{"compound": "amorphous phase of InGaZnO4 (3 K/ps quench)", "system": "mean spectrum of 8 random O atoms, pristine, quenched model 8, 1 eV broadening, energies calibrated against the measured ZnO peak", "method": "r²SCAN with a full core hole", "remark": "such values missed their lab check; a learned potential made the glass", "O K-edge onset energy (σ = 0.25 Mb) [eV]": 532.02, "centre of gravity of the oxygen K-edge X-ray absorption spectrum over 528–548 eV [eV]": 538.56, "E_peak of the O K-edge absorption (single peak) [eV]": 534.3}